Simulation summary

With HSE06 on r2SCAN+rVV10 geometries, we obtain for antipolar orthorhombic (Pbca) HfO2 with La on 12.5% of the cation sites and compensating vacancies on 3.12% of the O sites, the dopants filling adjacent cation planes in turn normal to the polar phase's b axis (supercell of Hf28La4O62, σij = 0 for all components) (remark: not checked against measurements) a calculated electronic band gap (counting any defect levels) of 4.90 eV.

Calculations on antipolar orthorhombic (Pbca) HfO2 with Mg on 3.12% of the cation sites and compensating vacancies on 1.56% of the O sites (clamped to the polar phase's (001) plane at +2% biaxial strain, in its own lowest orientation, one quasi-random Hf31MgO63 cell) with r2SCAN (remark: not checked against measurements) yield a calculated electronic band gap (counting any defect levels) of 4.51 eV.

With LDA, we obtain for a bilayer of H-WSTe (S-W-Te from the bottom) on H-WSTe (Te-W-S from the bottom) in AbA BaB stacking (atomic planes listed from the bottom, A/B/C for anions and a/b/c for cations) (remark: not checked against measurements) a calculated electronic band gap of 0.40 eV.

With optB86b-vdW, we obtain for an AbbA CbbC bilayer of GaSe-type Ga2SeTe with an Te/Te interface, atomic planes Se-Ga-Ga-Te-Te-Ga-Ga-Se from the bottom (atomic planes listed from the bottom, A/B/C for anions and a/b/c for cations) (remark: not checked against measurements) a calculated electronic band gap of 1.03 eV.

Calculations on sphalerite-structure Al0.67Sc0.33N:(Ca,Ti) with 2.08 at.% Ca and 2.08 at.% Ti relative to all cations (zero external stress, random alloy modelled by one Al30Sc16TiCaN48 SQS) with HSE06 on r2SCAN+rVV10 geometries (remark: this method missed its lab check) yield a calculated electronic band gap (counting any defect levels) of 3.45 eV.

With HSE06 on r2SCAN+rVV10 geometries, we obtain for vacancy-compensated Zn-doped Pca2₁ Hf0.5Zr0.5O2, Zn on 3.12% of cation sites and vacancies on 1.56% of O sites (-2% biaxial strain relative to the polar phase's (111) plane, lowest-energy orientation for this phase, one Zr16Hf15ZnO63 SQS cell) (remark: not checked against measurements) a calculated electronic band gap (counting any defect levels) of 5.17 eV.

With DD-PBE0 on r2SCAN+rVV10 geometries, we obtain for a (001) superlattice of perovskite SrTiO3 and LaScO3 (1 and 1 cation planes in turn, stress-free, space group Pc) (remark: not checked against measurements) a calculated electronic band gap of 3.96 eV.

With HSE06 on r2SCAN+rVV10 geometries, we obtain for polar orthorhombic Hf0.5Zr0.5O2 (space group Pca2_1) with 6.25% of the cations replaced by Y and 6.25% by P (zero stress, single Hf14Zr14Y2P2O64 SQS, lowest-energy unconstrained switching path found, 32 f.u. reversed) a calculated electronic band gap (at the transition state) of 5.42 eV.

With HSE06 on r2SCAN+rVV10 geometries, we obtain for HfO2:N in the monoclinic P21/c phase, N on 3.12% of the anion sublattice, compensating V_O on 1.56% of sites (lattice-matched to the (001) plane of the polar phase at -2% biaxial strain, in its own lowest-energy orientation, Hf32O61N2 supercell) (remark: not checked against measurements) a calculated electronic band gap (counting any defect levels) of 4.91 eV.

Calculations on calcium and titanium co-doped Al0.67Sc0.33N, hexagonal BN-like polymorph with planarity enforced, 4.17% and 4.17% of cation sites respectively (zero external stress, random alloy modelled by one Al28Sc16Ti2Ca2N48 SQS) with HSE06 on r2SCAN+rVV10 geometries (remark: this method missed its lab check) yield a calculated electronic band gap (counting any defect levels) of 2.20 eV.

Calculations on antipolar orthorhombic (Pbca) HfO2 with Sr on 3.12% of the cation sites and W on 3.12% of the cation sites (stress-free, one quasi-random Hf30SrWO64 cell) with PBEsol (remark: not checked against measurements) yield a calculated electronic band gap (counting any defect levels) of 2.38 eV.

Calculations on monoclinic (P21/c) ZrO2 with Ca on 6.25% of the cation sites and Ta on 12.5% of the cation sites (stress-free, one quasi-random Zr26Ta4Ca2O64 cell) with HSE06 on r2SCAN+rVV10 geometries (remark: not checked against measurements) yield a calculated electronic band gap (counting any defect levels) of 5.07 eV.

With LDA, we obtain for Ca-doped wurtzite GaN with 18.8% cation substitution and compensating N vacancies on 6.25% of N sites (zero external stress, random alloy modelled by one Ga39Ca9N45 SQS) (remark: the same calculation in HSE06 missed its lab check) a calculated electronic band gap (counting any defect levels) of 0.44 eV.

With HSE06 on r2SCAN+rVV10 geometries, we obtain for orthorhombic antipolar HfO2 (space group No. 61, Pbca) containing cerium on 12.5% of its cation sites (+2% biaxial strain relative to the polar phase's (001) plane, lowest-energy orientation for this phase, one Hf28Ce4O64 SQS cell) (remark: not checked against measurements) a calculated electronic band gap (counting any defect levels) of 3.86 eV.

With HSE06 on r2SCAN+rVV10 geometries, we obtain for polar orthorhombic (Pca21) ZrO2 with V on 6.25% of the cation sites and N on 3.12% of the anion sites (stress-free, one quasi-random Zr30V2O62N2 cell, lowest unconstrained path found for polarization reversal in 32 formula units) a calculated electronic band gap (at the transition state) of 3.89 eV.

Calculations on wurtzite-type Al0.75Sc0.25N doped with beryllium on 2.08% of the cation sites and oxygen on 2.08% of the anion sites (stress-free, one Al35Sc12BeN47O SQS, homogeneous ferroelectric reversal along the path through the layered-hexagonal nonpolar reference) with HSE06 on r2SCAN+rVV10 geometries yield a calculated electronic band gap (at the transition state) of 3.15 eV.